## ordered ZnTe0.5Se0.5 [R3m], 300 K
r²SCAN+rVV10 results
wavenumber below which vibrational modes carry 50% of the heat current: 41 cm⁻¹
wavenumber below which vibrational modes carry 90% of the heat current: 80 cm⁻¹

## CuPt-ordered GaAs0.5P0.5 [R3m]
r2SCAN results
square of the largest thickness-shear coupling factor k: 0.5 %
largest effective e31 of a substrate-clamped film: 0.20 C/m2
largest energy harvesting figure of merit e31,f²/ε: 0.4 GPa

## La3Ga5O12 (lanthanum gallium garnet) [Ia-3d]
r2SCAN results
lattice vibrational free energy at 50 K: 63 meV/atom
lattice vibrational free energy at 100 K: 61 meV/atom
lattice vibrational free energy at 200 K: 52 meV/atom
lattice vibrational free energy at 298 K: 36 meV/atom
lattice vibrational free energy at 600 K: -52 meV/atom
lattice vibrational free energy at 1000 K: -225 meV/atom

## CrB2 (chromium diboride) [P63/mmc]
r2SCAN results
lattice vibrational free energy at 50 K: 102 meV/atom
lattice vibrational free energy at 100 K: 102 meV/atom
lattice vibrational free energy at 200 K: 99 meV/atom
lattice vibrational free energy at 298 K: 91 meV/atom
lattice vibrational free energy at 600 K: 39 meV/atom
lattice vibrational free energy at 1000 K: -80 meV/atom

## BiMgF5 [C2/c]
HSE06 results
high-frequency relative permittivity: 2.34
refraction index: 1.53
optical anisotropy Δn: 0.057
normal-incidence reflectance below the band gap: 0.044
electronic polarizability: 7.74 Å³ per formula unit

## double perovskite Sr2YBiO6
r2SCAN results
ν of the strongest IR band: 266 cm⁻¹
integrated intensity of the strongest infrared absorption band: 1013 km/mol
total integrated IR intensity: 7855 km/mol
highest infrared-active longitudinal optical mode frequency: 646 cm⁻¹

## CaSnTeO6 [P312]
r2SCAN results
energy above the convex hull: 0.0 meV/atom
cohesive energy per atom: 4.69 eV atom⁻¹
calculated density: 5.25 g/cm3
formation enthalpy with spin-orbit coupling: -1.937 eV atom⁻¹

## SrMnSbO6 [P312], 600 K
r²SCAN+U results
100 × F_cubic/F_harmonic at classical thermal displacements: 27
four-phonon percentage of the total scattering rate of heat-carrying phonons: 9
Wigner coherence term as a percentage of total κL: 18

## α-cuprous aluminum tetrachloride, 300 K
r2SCAN results
phonon frequency below which 50% of the heat is carried for a grain size of 100 nm: 28 cm⁻¹
phonon frequency below which 90% of the heat is carried for a grain size of 100 nm: 57 cm⁻¹

## SrCaTeSe [R3m], at 300 K
r²SCAN+rVV10 results
median phonon mean free path for heat conduction: 26 nm
median speed of heat-carrying phonons: 2.0 km s⁻¹
median phonon lifetime (heat-carrying modes): 13 ps

## Tb(SeO3)Cl [Pnma]
r2SCAN results
isochoric specific heat capacity (298 K): 0.376 kJ/(kg K)

## Ag2GeS3 [Imm2]
r2SCAN results
remark: without LO-TO splitting
highest Γ-point phonon frequency: 418 cm⁻¹

## orthorhombic Gd2TiO5
r2SCAN results
Gd a-axis RMS displacement at 298 K: 0.068 Å
square root of the b-axis mean-square displacement of Gd at 298 K: 0.061 Å
√⟨u_c²⟩ of Gd at 298 K: 0.067 Å
Ti a-axis RMS displacement at 298 K: 0.060 Å
square root of the b-axis mean-square displacement of Ti at 298 K: 0.063 Å
√⟨u_c²⟩ of Ti at 298 K: 0.061 Å

## Na2TiOS2 [P21/c], holes
r²SCAN + spin-orbit coupling results
Seebeck coefficient at 900 K and a carrier concentration of 1e+18 cm⁻³: 824 uV/K
Seebeck coefficient at 900 K and a carrier concentration of 1e+19 cm⁻³: 626 uV/K
Seebeck coefficient at 900 K and a carrier concentration of 1e+20 cm⁻³: 428 uV/K
Seebeck coefficient at 900 K and a carrier concentration of 1e+21 cm⁻³: 232 uV/K

## vacancy-ordered double perovskite cesium hexachloroplatinate, CB electrons
r²SCAN + spin-orbit coupling results
Seebeck coefficient at 600 K and a carrier concentration of 1e+18 cm⁻³: -660 uV/K
Seebeck coefficient at 600 K and a carrier concentration of 1e+19 cm⁻³: -462 uV/K
Seebeck coefficient at 600 K and a carrier concentration of 1e+20 cm⁻³: -267 uV/K
Seebeck coefficient at 600 K and a carrier concentration of 1e+21 cm⁻³: -96 uV/K

## tetragonal cesium azide
r2SCAN results
√⟨u_c²⟩ of Cs at 298 K: 0.165 Å
root-mean-square displacement of cesium perpendicular to the c axis at 298 K: 0.188 Å
√⟨u_c²⟩ of N at 298 K: 0.226 Å
root-mean-square displacement of nitrogen perpendicular to the c axis at 298 K: 0.188 Å

## SrMn(CO3)2 [R-3]
r²SCAN+U and HSE06 results
high-frequency relative permittivity: 2.73
ionic dielectric constant: 8.56
refraction index: 1.65
optical anisotropy Δn: 0.186
normal-incidence reflectance below the band gap: 0.061
electronic polarizability: 10.6 Å³ per formula unit

## Y3RuO7 [Amm2]
r²SCAN and HSE06 results
static relative permittivity: 25

## MgSn(PO4)2 [C2/m], 300 K
r2SCAN results
lattice thermal conductivity κL in the a direction: 8.3 W m⁻¹ K⁻¹
lattice thermal conductivity along the b axis: 11 W m⁻¹ K⁻¹
lattice thermal conductivity along the c axis: 5.3 W m⁻¹ K⁻¹

## Th2O(PO4)2 (dithorium oxide phosphate) [Cmce]
r2SCAN results
maximum phonon wavenumber: 1224 cm⁻¹
⟨ωph⟩: 438 cm⁻¹
first-moment Debye temperature: 840 K
max. phononic bandgap width: 182 cm⁻¹
zero-point energy correction: 81.5 meV/atom
isochoric specific heat capacity (298 K): 0.336 kJ/(kg K)

## ordered In0.5Al0.5Sb [P-4m2], CB electrons
HSE06 + spin-orbit coupling results
maximum PF/τ at room temperature with a Seebeck coefficient of at least 100 μV/K in magnitude: 6.1 ×10¹⁰ W/(m K² s)
maximum PF/τ at 600 K with a Seebeck coefficient of at least 100 μV/K in magnitude: 38 ×10¹⁰ W/(m K² s)

## Ca6InO8 [Fm-3m]
r2SCAN results
first moment of the normalized calcium partial phonon density of states: 221 cm⁻¹
first moment of the normalized indium partial phonon density of states: 167 cm⁻¹
first moment of the normalized oxygen partial phonon density of states: 350 cm⁻¹

## MgAgP [F-43m]
r2SCAN results
maximum phonon wavenumber: 328 cm⁻¹
highest zone-center longitudinal optical phonon frequency: 328 cm⁻¹
⟨ωph⟩: 176 cm⁻¹
first-moment Debye temperature: 338 K
max. phononic bandgap width: 46 cm⁻¹
zero-point energy correction: 32.8 meV/atom

## Ba4O3F2 [C2/m], electrons
r²SCAN + spin-orbit coupling results
peak relaxation-time-normalized power factor at room temperature: 9.3 ×10¹⁰ W/(m K² s)
peak relaxation-time-normalized power factor at 600 K: 21 ×10¹⁰ W/(m K² s)
peak relaxation-time-normalized power factor at 900 K: 31 ×10¹⁰ W/(m K² s)

## SrP3 [C2/m], CB electrons
HSE06 + spin-orbit coupling results
Seebeck coefficient at 600 K and a carrier concentration of 1e+18 cm⁻³: -551 uV/K
Seebeck coefficient at 600 K and a carrier concentration of 1e+19 cm⁻³: -356 uV/K
Seebeck coefficient at 600 K and a carrier concentration of 1e+20 cm⁻³: -181 uV/K
Seebeck coefficient at 600 K and a carrier concentration of 1e+21 cm⁻³: -51 uV/K

## InSbSe2 [R-3m]
r²SCAN + spin-orbit coupling results
remark: The undoped crystal's own electrons and holes change the coefficient by 10 μV/K or more up to 10²⁰ per cm³ at 300 K, up to 10²⁰ at 600 K and up to 10²⁰ at 900 K, and the second set's often at heavier doping and lower temperature too. Those values hang on the overlap, and on giving electrons and holes the same relaxation time. r2SCAN can close a real gap. HSE06 gives these bands no gap
intrinsic S at room temperature: 3 uV/K
intrinsic S at 600 K: 25 uV/K
intrinsic S at 900 K: 31 uV/K

## NaCl-type thulium antimonide, CB electrons
r²SCAN + spin-orbit coupling results
remark: The undoped crystal's own electrons and holes change the coefficient by 10 μV/K or more up to 10²⁰ per cm³ at 300 K, up to 10²¹ at 600 K and up to 10²¹ at 900 K, and the second set's often at heavier doping and lower temperature too. Those values hang on the overlap, and on giving electrons and holes the same relaxation time. r2SCAN can close a real gap. In the DFT code and without spin-orbit coupling, HSE06 gives these bands no gap
Seebeck coefficient at room temperature and a carrier concentration of 1e+18 cm⁻³: -7 uV/K
Seebeck coefficient at room temperature and a carrier concentration of 1e+19 cm⁻³: -7 uV/K
Seebeck coefficient at room temperature and a carrier concentration of 1e+20 cm⁻³: -7 uV/K
Seebeck coefficient at room temperature and a carrier concentration of 1e+21 cm⁻³: -10 uV/K

## Zn3In2Te6 [R3]
r²SCAN + spin-orbit coupling results
remark: The undoped crystal's own electrons and holes change the coefficient by 10 μV/K or more up to 10¹⁸ per cm³ at 900 K, and the second set's often at heavier doping and lower temperature too. Those values hang on the gap, and on giving electrons and holes the same relaxation time. r2SCAN usually makes a gap too narrow. HSE06 gives these bands a gap of 1.25 eV
intrinsic S at 600 K: -458 uV/K
intrinsic S at 900 K: -255 uV/K

## Cr2ZrO8 [P-3m1], CB electrons
HSE06 + spin-orbit coupling results
Seebeck coefficient at room temperature and a carrier concentration of 1e+18 cm⁻³: -602 uV/K
Seebeck coefficient at room temperature and a carrier concentration of 1e+19 cm⁻³: -405 uV/K
Seebeck coefficient at room temperature and a carrier concentration of 1e+20 cm⁻³: -222 uV/K
Seebeck coefficient at room temperature and a carrier concentration of 1e+21 cm⁻³: -80 uV/K

## ScPSe2S2 [P-1], CB electrons
r²SCAN + spin-orbit coupling results
Seebeck coefficient at 900 K and a carrier concentration of 1e+18 cm⁻³: -672 uV/K
Seebeck coefficient at 900 K and a carrier concentration of 1e+19 cm⁻³: -474 uV/K
Seebeck coefficient at 900 K and a carrier concentration of 1e+20 cm⁻³: -278 uV/K
Seebeck coefficient at 900 K and a carrier concentration of 1e+21 cm⁻³: -96 uV/K

## Li3AsO4 (lithium arsenate) [Pmn21], mobile holes (h⁺)
r²SCAN + spin-orbit coupling results
Seebeck coefficient at 600 K and a carrier concentration of 1e+18 cm⁻³: 834 uV/K
Seebeck coefficient at 600 K and a carrier concentration of 1e+19 cm⁻³: 636 uV/K
Seebeck coefficient at 600 K and a carrier concentration of 1e+20 cm⁻³: 439 uV/K
Seebeck coefficient at 600 K and a carrier concentration of 1e+21 cm⁻³: 249 uV/K

## scheelite-type erbium orthovanadate, 600 K
r2SCAN results
phonon frequency below which 50% of the heat is carried for a grain size of 100 nm: 80 cm⁻¹
phonon frequency below which 90% of the heat is carried for a grain size of 100 nm: 360 cm⁻¹